[ωB97X-D3(BJ)] gaseous NbO(OMe)2⁺, singlet, cation of: dimethoxooxoniobium: stockholder (Hirshfeld) charge on Nb = 1.32 e, Hirshfeld (stockholder) charge of the terminal O directly attached to the central Nb = -0.31 e, Hirshfeld charge summed over the atoms of a single methoxo ligand = 0.00 e
[ωB97X-D3(BJ)] gaseous NbCl4(NCO)⁺, doublet, cation of: tetrachloro(isocyanato)niobium: stockholder (Hirshfeld) charge on Nb = 0.87 e, min. signed Hirshfeld charge on one Cl atom = -0.02 e, most positive chlorine Hirshfeld atomic charge = 0.07 e, Hirshfeld charge on the isocyanato ligand = 0.04 e, Hirshfeld spin density on Nb = 0.01, lowest Hirshfeld spin population on a single Cl atom = 0.00
[ωB97X-D3(BJ)] gaseous NbF5(CO)⁻, doublet, anion of: carbonylpentafluoroniobium: stockholder (Hirshfeld) charge on Nb = 0.76 e, min. signed Hirshfeld charge on one F atom = -0.38 e, most positive fluorine Hirshfeld atomic charge = -0.31 e, Hirshfeld (stockholder) charge of bound CO = -0.05 e, Hirshfeld spin density on Nb = 0.59, lowest Hirshfeld spin population on a single F atom = 0.01
[ωB97X-D3(BJ)] gaseous Nb(NH2)5, name: pentaamidoniobium: stockholder (Hirshfeld) charge on Nb = 0.89 e, lowest charge on any coordinated NH2 group from Hirshfeld population analysis = -0.19 e, highest sum of Hirshfeld atomic charges within one amido ligand = -0.13 e
[ωB97X-D3(BJ)] gaseous NbBr, name: niobium monobromide: stockholder (Hirshfeld) charge on Nb = 0.27 e, stockholder (Hirshfeld) charge on Br = -0.27 e, Hirshfeld spin density on Nb = 3.91, Hirshfeld spin density on Br = 0.09
[ωB97X-D3(BJ)] gaseous NbO2Br⁻, doublet, anion of: bromodioxoniobium: stockholder (Hirshfeld) charge on Nb = 0.48 e, Hirshfeld net atomic charge on each oxygen = -0.55 e, stockholder (Hirshfeld) charge on Br = -0.39 e, Hirshfeld spin density on Nb = 0.95, Hirshfeld spin population per O atom = 0.01, Hirshfeld spin density on Br = 0.02
[ωB97X-D3(BJ)] gaseous Nb(NtBu)⁺, triplet, cation of: (tert-butylimido)niobium: stockholder (Hirshfeld) charge on Nb = 1.03 e, tert-butylimide ligand charge (Hirshfeld) = -0.03 e, Hirshfeld spin density on Nb = 2.13, Hirshfeld fragment spin of the tert-butylimide ligand = -0.13
[ωB97X-D3(BJ)] gaseous NbH3, name: niobium trihydride (remark: a structure keeps a stray imaginary mode): stockholder (Hirshfeld) charge on Nb = 0.61 e, Hirshfeld net atomic charge on each hydrogen = -0.20 e, Hirshfeld spin density on Nb = 1.95, Hirshfeld spin population per H atom = 0.01
[ωB97X-D3(BJ)] gaseous Nb(NtBu)(NEt2)3⁻, doublet, anion of: (tert-butylimido)tris(diethylamido)niobium (TBTDEN): stockholder (Hirshfeld) charge on Nb = 0.70 e, tert-butylimide ligand charge (Hirshfeld) = -0.54 e, least positive Hirshfeld charge on one diethylamido ligand = -0.40 e, most positive Hirshfeld charge on one diethylamido ligand = -0.37 e, Hirshfeld spin density on Nb = 0.78, Hirshfeld fragment spin of the tert-butylimide ligand = 0.03
[ωB97X-D3(BJ)] gaseous Nb(OEt)3⁻, doublet, anion of: triethoxoniobium (remark: the ion is at best metastable): stockholder (Hirshfeld) charge on Nb = 0.21 e, least positive Hirshfeld charge on one ethoxo ligand = -0.44 e, most positive Hirshfeld charge on one ethoxo ligand = -0.38 e, Hirshfeld spin density on Nb = 0.91, lowest Hirshfeld spin population on one ethoxo ligand = 0.02, highest Hirshfeld spin population on one ethoxo ligand = 0.07
[ωB97X-D3(BJ)] gaseous Nb(NEt2)2, name: bis(diethylamido)niobium: stockholder (Hirshfeld) charge on Nb = 0.31 e, Hirshfeld charge on each diethylamido ligand = -0.16 e, Hirshfeld spin density on Nb = 2.72, Hirshfeld spin population on each diethylamido ligand = 0.14
[ωB97X-D3(BJ)] gaseous NbOF3, name: trifluorooxoniobium: stockholder (Hirshfeld) charge on Nb = 1.13 e, stockholder (Hirshfeld) charge on O = -0.38 e, Hirshfeld net atomic charge on each fluorine = -0.25 e
[ωB97X-D3(BJ)] gaseous NbH⁻, quartet, anion of: niobium monohydride (remark: a ground state's spin is unsure): stockholder (Hirshfeld) charge on Nb = -0.71 e, stockholder (Hirshfeld) charge on H = -0.29 e, Hirshfeld spin density on Nb = 2.97, Hirshfeld spin density on H = 0.03
[ωB97X-D3(BJ)] gaseous NbOCl2⁻, triplet, anion of: dichlorooxoniobium (remark: a ground state's spin is unsure): stockholder (Hirshfeld) charge on Nb = 0.36 e, stockholder (Hirshfeld) charge on O = -0.52 e, Hirshfeld net atomic charge on each chlorine = -0.42 e, Hirshfeld spin density on Nb = 1.87, Hirshfeld spin density on O = -0.02, Hirshfeld spin population per Cl atom = 0.07
[ωB97X-D3(BJ)] gaseous Nb(OEt)4⁺, singlet, cation of: tetraethoxoniobium: stockholder (Hirshfeld) charge on Nb = 1.10 e, Hirshfeld charge on each ethoxo ligand = -0.03 e
[ωB97X-D3(BJ)] gaseous NbF4, name: niobium tetrafluoride: stockholder (Hirshfeld) charge on Nb = 1.03 e, Hirshfeld net atomic charge on each fluorine = -0.26 e, Hirshfeld spin density on Nb = 0.85, Hirshfeld spin population per F atom = 0.04
[ωB97X-D3(BJ)] gaseous Nb(OH)2, name: dihydroxoniobium: stockholder (Hirshfeld) charge on Nb = 0.46 e, Hirshfeld charge per hydroxo ligand = -0.23 e, Hirshfeld spin density on Nb = 2.96, net Hirshfeld spin on each coordinated OH group = 0.02
[ωB97X-D3(BJ)] gaseous NbF4⁻, singlet, anion of: niobium tetrafluoride: stockholder (Hirshfeld) charge on Nb = 0.41 e, Hirshfeld net atomic charge on each fluorine = -0.35 e